rutile HfO2 (P42/mnm), neutral H interstitial, 24-atom cell, O-rich | PBEsol | ΔE_f: 2.25 eV
In4Se3S (P3m1), neutral native indium interstitial (In_{i}), 32-atom supercell, referenced to the pure elements | PET-OMAD-S+D3(BJ) (machine-learned potential) | ΔE_f: 1.30 eV